Crystal, Method, Remark, Ta–V pair migration energy along [1-10] (Rh sites) [eV], Ta–V pair migration energy along [11-4] (Rh sites) [eV], "E_m(Ta_i) along [1-10], interstitial or interstitialcy [eV]", "E_m(Ta_i) along [11-4], interstitial or interstitialcy [eV]"
Ta diffusion along the Σ9 (221)[1-10] STGB in fcc Rh, DFT-PBEsol, the same calculation in r2SCAN missed its lab check, 1.41, 1.55, 1.14, 1.59